Crystal  Symmetry  Case  Method  Remark  Result
bixbyite In2O3  Ia-3  Hf on In's site next to interstitial O, charge -1, C1 symmetry, local vibrational mode: the 4th highest of 5, mostly of atoms other than the defect's O  r2SCAN  its lab check passed, but had no case like this; may lie within the host's longitudinal optical band  Δω_harm (¹⁶O → ¹⁸O at the defect O) -2.7 cm-1
Al(hfac)(CH3) adsorbed on Al/Cu-terminated η2-CuAl(001) (axes b < c < a)  -  hfac: hexafluoroacetylacetonate  r2SCAN+rVV10//rev-vdW-DF2  the same calculation in rev-vdW-DF2 missed its lab check  E_form (ref. Al(s), CH4(g), H2O(g), HF(g), H2(g)) 6.33 eV
gaseous SbH(iPr)2  -  name: hydridodiisopropylantimony  PBE0-D3(BJ)//ωB97X-D3(BJ)  not checked against measurements; the ion is at best metastable  adiabatic electron affinity (AEA) -0.60 eV; anion VDE 0.41 eV
Mg/Hf co-substituted wurtzite AlN with cation-site fractions of 8.33% Mg and 8.33% Hf  -  (0001) film, 0% biaxial strain, one Al40Mg4Hf4N48 SQS, lowest-barrier unconstrained switching path found, 48 f.u.  r2SCAN+rVV10  not checked against measurements  polarization reversal barrier 81.3 meV per formula unit